First-principles data

| compound | case | method | remark | result |
|---|---|---|---|---|
| free-standing (-111) slab of monoclinic (P21/c) ZrO<sub>2</sub> with 2 cation layers | zero adsorbate coverage | r²SCAN+rVV10 | not checked against measurements | mean Bader charge of the cations in cation layer 1, counted inward from the surface and averaged over the two faces 2.64 e |
| unsupported 6-cation-layer HfO<sub>2</sub> (100) slab cleaved from the antipolar Pbca phase | indexed to lattice parameters 10.0, 5.2 and 5.0 Å, peroxo groups on both faces, from 2 added O per 26 Å² cell on each | r²SCAN+rVV10 | not checked against measurements | average cation Bader charge in cation layer 1 (counted from the surface with the higher vacuum level) 2.58 e; average cation Bader charge in cation layer 2 (counted from the surface with the higher vacuum level) 2.66 e; average cation Bader charge in cation layer 3 (counted from the surface with the higher vacuum level) 2.66 e; average cation Bader charge in cation layer 4 (counted from the surface with the higher vacuum level) 2.66 e; average cation Bader charge in cation layer 5 (counted from the surface with the higher vacuum level) 2.66 e; average cation Bader charge in cation layer 6 (counted from the surface with the higher vacuum level) 2.66 e |
| unsupported 4-cation-layer Hf<sub>0.5</sub>Zr<sub>0.5</sub>O<sub>2</sub> (001) slab cleaved from the tetragonal P42/nmc phase | 3.6 × 3.6 × 5.2 Å cell setting, Hf/Zr ordered in alternate layers, 2 O removed per 26 Å² of each surface and 2 F added per atom removed | r²SCAN+rVV10 | not checked against measurements; the film left that phase as it relaxed, and what it became depends on the search | mean Bader charge of the cations in cation layer 1, counted inward from the surface and averaged over the two faces 2.79 e; mean Bader charge of the cations in cation layer 2, counted inward from the surface and averaged over the two faces 2.68 e |